HfSiO4 in I41/amd, P on Si's site next to P on Si's site, charge -1, spin 1/2, about C1 symmetry, nucleus: O with 1 P at 1.58 Å and 2 Hf at 2.17 to 2.35 Å, 3.15 Å from the atom with the most spin
functional: HSE06 hybrid DFT
remark: this charge is never the stable one
N_p↑ − N_p↓ in the atom's PAW sphere: 0.012 electrons